First-principles data

compound & case & method & remark & result \\
\hline
gaseous YCl3(OH2) & name: aquatrichloroyttrium & binary-encounter-Bethe (BEB) theory on Hartree-Fock orbitals with an ωB97M-V threshold & not checked against measurements; Hartree-Fock's electronic state may differ from DFT's & total electron-impact ionization cross section at 12 eV 0.110 Å²; total electron-impact ionization cross section at 15 eV 2.31 Å²; total electron-impact ionization cross section at 20 eV 6.07 Å²; total electron-impact ionization cross section at 30 eV 10.8 Å²; total electron-impact ionization cross section at 50 eV 14.6 Å²; total electron-impact ionization cross section at 70 eV 15.4 Å² \\
amorphous Ta2O5 with 4.7 OH per nm² & reaction O-H* + Ru(tmm)(CO)3 → O-Ru(CO)3(tmm·H)* (Ru(tmm)(CO)3 = tricarbonyl(trimethylenemethane)ruthenium) at a full inhibitor layer of (dimethylamino)trimethylsilane (bound by SiMe3(NMe2) + H* → SiC3H9* + C2H7N; 3.9 per nm²), less one molecule per cell,, 1.27 nm² cell, gas at 10 Pa & transition-state theory on optB88-vdW//r2SCAN+rVV10 & not checked against measurements; one patch of a glass that a learned potential made; the slab has a lower form; with estimated vibrations & log10 of the rate constant of the reaction from the adsorbed state in s⁻¹ (250 °C) -3.9 \\